BaSrW2O8 [I-4]
functional: r²SCAN
hole mass (harmonic mean over directions): 2.702 m_e
shear modulus (Hill average): 30.13 GPa
Young's modulus (Hill average): 78.74 GPa
highest zone-centre vibration of the computed cell: 934.9 cm⁻¹
energy of mixing from BaWO4 and SrWO4 in the I41/a structure: 9.603 meV/atom
Poisson's ratio (Hill average): 0.307

triclinic La2LiS8Y3 [P1]
functional: DD-r²SCANH
calculated band gap: 3.1 eV